DFT results

| crystal | space group | system | method | remark | result |
|---|---|---|---|---|---|
| SrRu2GeAs | I4mm | - | PET-OMAD-S (machine-learned potential) | - | single-crystal elastic constant C44 56.77 GPa; Poisson's ratio from the Hill-averaged bulk and shear moduli 0.234; polycrystalline longitudinal sound velocity 4.739 km/s; transverse sound velocity vt of the polycrystalline aggregate 2.792 km/s; Debye temperature (elastic) 347.0 K |
| ZnCdTe2 | No. 26 | - | HSE06 | - | average volume per atom 32.0 Å³/atom |
| high-pressure δ-V2O5 | - | Sn replacing vanadium, 1 out of 12 | r²SCAN | - | lattice constant a 12.01 Å; b-axis lattice constant 4.657 Å; lattice constant c 5.370 Å; average distance from the impurity site to the 3 nearest atoms 2.007 Å; change in average atomic volume 2.309 % |
| Ir2MnHf3(110) slab | No. 123 | thickness t = 9.2 Å | HSE03 | - | net magnetization 0.30 μB per atom |
| ZnRhHf2(110) slab | No. 123 | thickness t = 11.6 Å | HSE06 | - | mean density of states in a window of roughly ±0.2 eV centred on EF 0.613 states/eV per atom |
| Ta2Mo2SSe6I | Cm | far pair | rVV10 | doubtful: the average over energy may be far from the value at the Fermi level itself, and can even change the other way | mean density of states in a window of roughly ±0.4 eV centred on EF 0.398 states/eV per atom |
| Sn2Al2GaRhSc3(010) slab | No. 38 | thickness t = 6.0 Å | r²SCAN | - | electron work function 3.96 eV |
| GaPdNb | No. 107 | - | HISS | - | calculated energy gap 0.00 eV |
| AlNi2Pt6 | - | (001)-cut slab, ~8 Å thick, indexed on the ordered crystal's axes, outermost Pt replaced by Ir | LDA | doubtful | net magnetization 0.00 μB per atom |
| CdScCsBr6(11-20) slab | No. 149 | thickness t = 14.0 Å | HISS | - | ionization potential 8.13 eV |
| Zn5SSe2Te2 | Cm | - | PBEsol | - | bulk modulus B 60 GPa |
| MgCd3SeTe3 | P3m1 | - | LDA | - | directional harmonic mean hole mass ⟨1/mh*⟩⁻¹ 0.199 m_e |
| Sn3In | No. 139 | - | PBEsol | - | lattice constant a 4.823 Å; lattice constant c 9.058 Å; density 7.423 g cm⁻³; mean NN distance 3.308 Å; minimum nearest-neighbour distance 3.308 Å |
| Ru3Ir3Co | R3m | - | PBEsol | - | lattice constant a 2.671 Å; lattice constant c 45.25 Å; density 16.73 g cm⁻³; mean NN distance 2.620 Å; minimum nearest-neighbour distance 2.577 Å |
| Nb2ScB6(10-10) slab | No. 191 | thickness t = 13.9 Å | LDA | - | mean density of states in a window of roughly ±0.2 eV centred on EF 0.233 states/eV per atom |
| Fe4Ni5 | I4/mmm | (100) surface, 3.8 Å film | PBEsol | - | E_surf 2.75 J/m² |
| Ga5InBAs7 | No. 160 | Sn replacing In, 1 out of 4 | PBEsol | - | lattice constant a 3.967 Å; lattice constant c 68.38 Å; average distance from the impurity site to the 4 nearest atoms 2.592 Å; change in average atomic volume 0.395 % |
| Pt4B(0001) slab | No. 166 | thickness t = 21.0 Å | r²SCAN | - | electron work function 5.54 eV |
| AlInBSb3(010) slab | No. 44 | thickness t = 6.2 Å | r²SCAN | doubtful | electron work function 4.78 eV |
| Rh7Y | No. 225 | Cu replacing Rh (next to 12 Rh), 1 out of 28 | SOGGA | - | substitution energy 0.80 eV |
| AgNi2Si(110) slab | No. 123 | thickness t = 5.8 Å | PBEsol | - | electron work function 4.65 eV |
| Ba6S5 | No. 12 | - | r²SCAN | - | lattice constant a 7.880 Å; b-axis lattice constant 13.64 Å; lattice constant c 7.879 Å; density 4.094 g cm⁻³; mean NN distance 3.184 Å; conventional-cell β 109.5 ° |
| MnCrSe4 | - | neutral vacant Se site (next to 2 Cr and 1 Mn) in a sheet, 36 atoms/cell | r²SCAN | - | electron work function 5.75 eV |
| TiCaGeO5 | No. 15 | In replacing Ti, 1 out of 4 | HSE06 | - | calculated maximum gap around the Fermi energy 3.827 eV; calculated energy of the lowest unoccupied state relative to the highest occupied state 0.191 eV; total magnetic moment per cell 1 Bohr magnetons; largest single-site spin moment (m_max) 0.317 Bohr magnetons |
| WV2Si6 | No. 21 | - | SCAN | - | mean density of states in a window of roughly ±0.4 eV centred on EF 0.394 states/eV per atom |
| ScYSb2 | No. 166 | - | M06-SX | - | mean density of states in a window of roughly ±0.4 eV centred on EF 0.104 states/eV per atom |
| TlYSeTe | No. 187 | - | PBEsol | - | directional harmonic mean hole mass ⟨1/mh*⟩⁻¹ 0.220 m_e; G_VRH 22.11 GPa; modulus of elasticity (Hill average) 56.02 GPa; single-crystal elastic constant C11 64.62 GPa; single-crystal elastic constant C12 24.51 GPa |
| LiBr | - | (11-20)-cut slab, ~8 Å thick, outermost Br replaced by F | PBEsol | - | mean NN distance 2.001 Å; thickness between the outermost atoms 4.345 Å; dNN between a substituted site and the rest of the film 1.816 Å |
| Zn2Mg2SiGeO8 | No. 8 | - | LAK | - | calculated energy gap 2.97 eV |
| AlGeO3(11-20) slab | No. 162 | thickness t = 7.3 Å | LDA | - | ionization potential 7.53 eV |
| La2SeF2Cl2 | R-3m | sheet, 1 layer | r2SCAN+D3(BJ) | - | ionization potential 7.03 eV |
| Al2CaO4 | No. 11 | Ni replacing Ca, 1 out of 4 | HSE06 | - | substitution energy 4.65 eV |